Calculated properties

crystal & symmetry & theory & result \\
\hline
Zn$_{2}$BaRb$_{2}$Se$_{4}$ & C2/m & r2SCAN+rVV10 & electron effective mass along b 0.23 m_0; conduction-band effective mass along the [10$\bar{1}$] axis 0.27 m_0; conduction-band effective mass at 21° from the normal to the (001) plane 0.31 m_0 \\
CuBiTeO$_{6}$ & P2/c & DFT-r2SCAN & effective mass of electrons along the crystallographic c axis 2.9 m_0; electron effective mass along b 3.1 m_0 \\